crystal  case  theory  WBI(Ag–I)
aqueous [AgI2]⁻  linear, singlet  ωB97M-V/SMD//B3LYP-D4 with no outer waters  0.39